When cubic Li2Ni3F8 in P4332 (temperature: 300) is calculated with Boltzmann equation in r2SCAN, the mean relative phonon linewidth at 300 K (r2SCAN) is 1.6 % and the wave-like tunneling fraction of the lattice thermal conductivity at 300 K from the Boltzmann transport equation with r2SCAN is 10.34 %.
We ran Boltzmann equation in r2SCAN on monoclinic Zn3Mo2O9 in P21/m and found that its mean relative phonon linewidth at 300 K (r2SCAN) is 9.5 %.
When monoclinic Tl2Te3 in Cc is calculated with Boltzmann equation in r2SCAN, the mean relative phonon linewidth at 300 K (r2SCAN) is 31.4 %.
When Ba3GaO5 in I4/mcm is calculated with Boltzmann equation in r2SCAN, the mean relative phonon linewidth at 300 K (r2SCAN) is 10.6 %.